Calculated properties

Sn6Se2S3 (space group C2)
functional: PBEsol
density of states within about 0.4 eV of the Fermi level: 0.310 states/eV per atom